Simulation summary

Task: estimate the DFT (r2SCAN) result for SrAuAs [P63/mmc].
Answer: states at the Fermi level 0.033 per eV per atom

Q: What does DFT (r2SCAN) give for Al5Co2La [Immm, No. 71]?
A: The quadrupole coupling size (Co) is 11.7 MHz and the highest NQR line (Co) is 2.46 MHz.